DFT results

According to r²SCAN, the (0001) face of Ta₂GeC (P6₃/mmc) has a surface energy σ of 2.27 J m⁻².